DFT results

[BEEF-vdW] AlB₂ in P6/mmm: DOS within ~0.4 eV of EF = 0.109 states/eV per atom
[PBEsol] La2Pd3PtAgGa3 in Cm: DOS within ~0.4 eV of EF = 0.583 states/eV per atom, mixing enthalpy with respect to P4̄m2 La₂Pd₄AgGa₃ and P4̄m2 La₂Pt₄AgGa₃ = -2.122 meV atom⁻¹
[MVS] Pt3Cu7 in P-1: DOS within ~0.4 eV of EF = 0.398 states/eV per atom
[rev-vdW-DF2] BaCaCuO₃ in P1̄, rubidium dopant on a barium site, 1 in 6: DOS within ~0.4 eV of EF = 0.105 states/eV per atom
[r2SCAN+rVV10] Y2Pt3ZnGa4 in C222, Au substituting for Pt (4-fold site), 1 in 9: DOS within ~0.4 eV of EF = 0.461 states/eV per atom
[PBEsol] AuCu₃ in P6₃/mmc, neutral gold vacancy, 24-atom cell: DOS within ~0.4 eV of EF = 0.334 states/eV per atom
[AM05] TaNbCAs in P6̄m2, silicon dopant on an arsenic site (next to 6 Nb), 1 in 8: DOS within ~0.4 eV of EF = 0.329 states/eV per atom
[PBEsol] TiIrAl3 in Pm-3m, neutral Ir-on-Ti antisite, 30-atom cell: DOS within ~0.4 eV of EF = 0.685 states/eV per atom, spin polarization ratio near the Fermi energy = 0.80 %, total magnetic moment per cell = 0.297 μ_B, highest spin moment of any atom = 0.158 μ_B
[r2SCAN+SOC] BaPtIn₅ in P4/mmm: DOS within ~0.4 eV of EF = 0.342 states/eV per atom
[r2SCAN+rVV10] gupeiite (Fe₃Si), cadmium dopant on an iron site (next to 8 Fe), 1 in 24: DOS within ~0.4 eV of EF = 0.729 states/eV per atom, spin polarization ratio near the Fermi energy = -43.43 %, highest spin moment of any atom = 2.725 μ_B
[vdW-DF3-opt1] full-Heusler ScNi₂In, tantalum dopant on a scandium site, 1 in 8: DOS within ~0.4 eV of EF = 0.662 states/eV per atom
[vdW-DF] MgYZn₄ in P6/mmm, aluminum dopant on a magnesium site, 1 in 6: DOS within ~0.4 eV of EF = 0.457 states/eV per atom